Computed values

## Sc$_2$NiIn$_2$Sn$_4$ (#65)
r²SCAN results
E$_f$: -0.38 eV/atom